Simulation summary

We ran r2SCAN on a neutral S$_{\mathrm{Se}}$ center in In$_{5}$CuS$_{4}$Se$_{4}$ (P$\bar{4}$2m) (28-atom supercell) and found that its avg. 1NN radial relaxation around the defect (+ outward, − inward) is -0.042 Å and its maximum host-atom displacement is 0.048 Å.
When a Cr$_{\mathrm{Mn}}$ center in MnRb$_{3}$H$_{5}$ (I4/mcm) (site fraction 1/4) is calculated with mTASK (remark: not the ground state), the total magnetization of the cell is 19 Bohr magnetons and the maximum local spin moment is 4.551 Bohr magnetons.
When a neutral Mn$_{\mathrm{Rh}}$ center in RhMnAs (P6$_{3}$mc) (36-site supercell, all Δμ = 0 relative to the elemental phases) is calculated with MACE-MPA-0 (machine-learned potential), the energy of formation is 0.50 eV.
When SnPt$_{4}$ (Imma) is calculated with r2SCAN, the near-Fermi-level density of states (DOS, window half-width ≈ 0.2 eV) is 0.580 states/eV per atom.
When a (10$\bar{1}$1)-oriented slab of TaTi$_{2}$ (thickness ~9 Å, Hf replacing the outermost Ti atoms) is calculated with WC, the near-Fermi-level density of states (DOS, window half-width ≈ 0.2 eV) is 1.493 states/eV per atom.
We ran rVV10 on a neutral V$_{\mathrm{Mo}}$ center (next to 3 Se and 3 Te) in MoTaSe$_{2}$Te$_{2}$ (P3m1) (36-atom supercell) and found that its avg. 1NN radial relaxation around the defect (+ outward, − inward) is 0.003 Å and its maximum host-atom displacement is 0.214 Å.
We ran LDA on a neutral P$_{\mathrm{i}}$ center in Al$_{3}$In$_{2}$P$_{2}$As$_{3}$ (C2) (30-site supercell, all Δμ = 0 relative to the elemental phases) (remark: doubtful: it includes the strain energy of another functional's geometry) and found that its energy of formation is 2.52 eV.
We ran r2SCAN on a neutral Ti$_{\mathrm{Mo}}$ center in AuMoTi$_{2}$ (P4/mmm) (32-site supercell, all Δμ = 0 relative to the elemental phases) and found that its energy of formation is 0.45 eV.
When the (110) surface of ScRuIn (I4mm) (7.1 Å film) is calculated with r2SCAN, the surface energy γ is 1.55 J/m^2.
We ran HSE06 on the Co$_{8}$Fe(100) surface (I4/mmm) (7.4 Å slab) (remark: doubtful: the run may have ended in a false, metastable or unconverged electronic or spin state) and found that its net magnetic moment μ is 2.00 μB per atom.
When a S$_{\mathrm{Br}}$ center in PtBr$_{2}$I$_{2}$ (C2/m) (site fraction 1/10) is calculated with r2SCAN0 (remark: doubtful), the computed maximum gap around the Fermi energy is 1.462 eV and the computed E$_{gap}$ (HOMO-LUMO) is 1.462 eV.
When Sr3Mg2Zn7 (C2/m) is calculated with PET-OMAD-S (machine-learned potential), the lowest Γ-point phonon frequency excluding acoustic modes (imaginary reported as negative) is 52.42 cm^-1.
We ran r2SCAN on Ni$_{5}$Pt$_{6}$Co (Cmmm) (remark: without LO-TO splitting) and found that its top zone-centre optical mode is 249 cm^-1.
We ran r2SCAN on Ti substituting for Zr in Hf3Zr2Ge3 (P63/mcm) (1 in 8) and found that its energy of substitution is -0.04 eV.
When the alpha-UO$_{3}$(10$\bar{1}$0) surface (P$\bar{3}$m1) (9.8 Å slab) is calculated with r2SCAN+D3(BJ), the E$_{vac}$ − E$_{VBM}$ is 7.65 eV.
We ran r2SCAN-L on Al$_{6}$Sr (P4/mmm) and found that its near-Fermi-level density of states (DOS, window half-width ≈ 0.4 eV) is 0.299 states/eV per atom.
We ran AM05 on a neutral Al$_{\mathrm{In}}$ center (site 2 of 2) in Al$_{2}$Ga$_{3}$In$_{3}$P$_{8}$ (Pmm2) (64-site supercell, all Δμ = 0 relative to the elemental phases) (remark: doubtful: it includes the strain energy of another functional's geometry) and found that its energy of formation is -0.72 eV.
We ran LDA on a neutral Ir vacancy in V2Ru5Ir (Amm2) (32-atom cell) and found that its near-Fermi-level density of states (DOS, window half-width ≈ 0.4 eV) is 1.101 states/eV per atom.
We ran PBEsol on MnRuCoSn (F-43m) and found that its bulk modulus B$_{0}$ is 204 GPa.
We ran vdW-DF2 on Ga$_{3}$AlMn$_{16}$Ti$_{4}$ (P$\bar{4}$3m) and found that its net magnetic moment μ is 0.02 μB per atom.
We ran HSE06 on a Sn$_{\mathrm{Al}}$ center in AlTa$_{2}$TiC$_{2}$ (P6$_{3}$/mmc) (site fraction 1/8) and found that its energy of substitution is 0.78 eV.
When a Hf$_{\mathrm{Ti}}$ center (8-fold site) in Ti$_{3}$Cs$_{4}$S$_{14}$ (C2/c) (site fraction 1/6) is calculated with r2SCAN, the lattice parameter along the a axis is 21.75 Å, the unit-cell edge length b is 8.523 Å, the c-axis lattice parameter is 14.04 Å, the average distance from the dopant site to its 8 nearest neighbors is 2.609 Å and the per-atom volume change ΔV/V$_{0}$ is 0.913 %.
When a sheet of TaTe5 (Cmcm) (1 layer) is calculated with r2SCAN+D3(BJ)-ATM (remark: doubtful: it includes the strain energy of another functional's geometry), the E$_{form}$ is -0.11 eV per atom.
We ran r2SCAN on a neutral C$_{\mathrm{i}}$ center in Cu$_{8}$Pt (I4/mmm) (supercell of 27 atoms, under copper-rich conditions) and found that its energy of formation is 2.77 eV.
When a Sc$_{\mathrm{Ba}}$ center in tetragonal BaO$_{2}$ (5% Sc doping) is calculated with HSE06, the computed maximum gap around the Fermi energy is 2.867 eV, the computed E$_{gap}$ (HOMO-LUMO) is 2.867 eV, the total magnetization of the cell is 1 Bohr magnetons and the maximum local spin moment is 0.703 Bohr magnetons.
When the (11-20) surface of Ru5Co3 (P3m1) (4.0 Å film) is calculated with r2SCAN, the net magnetic moment μ is 1.15 μB per atom.
We ran BEEF-vdW on a neutral V$_{\mathrm{Ga}}$ center (site 1 of 6) in Ga$_{6}$InP$_{5}$As$_{2}$ (R3m) (42-site supercell, all Δμ = 0 relative to the elemental phases) (remark: doubtful: it includes the strain energy of another functional's geometry) and found that its energy of formation is 4.04 eV.
When a Ru$_{\mathrm{Ta}}$ center in CuTa$_{4}$Te$_{4}$Se$_{4}$ (I$\bar{4}$m2) (site fraction 1/8) is calculated with HSE06 (remark: doubtful: the cell isn't fully relaxed), the energy of substitution is 0.24 eV.
We ran SevenNet-l3i5 (machine-learned potential) on InCoIrHf (F$\bar{4}$3m) and found that its E$_{form}$ is -0.47 eV per atom.
We ran PET-OMat-S (machine-learned potential) on the CoMgO$_{3}$(0001) surface (R$\bar{3}$) (9.0 Å slab) and found that its surface energy γ is 0.74 J/m^2.
We ran PBEsol on the TiLi$_{2}$N$_{2}$(11$\bar{2}$0) surface (P$\bar{3}$m1) (7.6 Å slab) and found that its computed minimum direct band gap is 0.959 eV.
When an As$_{\mathrm{Se}}$ center (site 2 of 2) in Cd$_{3}$SSe$_{2}$ (P31m) (site fraction 1/12) is calculated with MS-B86bl (remark: doubtful), the total magnetization of the cell is 0.248 Bohr magnetons and the maximum local spin moment is 0.052 Bohr magnetons.